Computed values

Calculations on an O atom (bonded to 2 Ga and 2 Zn; 2.80 Å from the defect) at an O vacancy (charge +2; the missing O was bonded to 2 Ga and 1 Zn; nearest metals Ga at 2.3 Å, Zn at 2.4 Å, Ga at 2.4 Å, Ga at 3.1 Å and In at 3.5 Å) in amorphous InGaZnO4 with LAK on r2SCAN geometries (remark: such values missed their lab check; a learned potential made the glass) yield a quadrupole coupling C_Q of ¹⁷O of 3.94 MHz.